interstitial O near the interface of amorphous HfO2 on amorphous Al2O3, 3.1 Å into the amorphous HfO2 from interface 1, bonded to 2 Hf + 1 O at charge +2, bonded to 3 Hf at charge -2 by HISS (remark: one site in one model; includes a wider rearrangement of the stack; the defect moves or rebonds away from this site; not converged with the cell's size; the same calculation in HSE06 missed its lab check) → ε(+2/0) − E_VBM, a-HfO2 1.21 eV, ε(0/-2) − E_VBM, a-HfO2 2.02 eV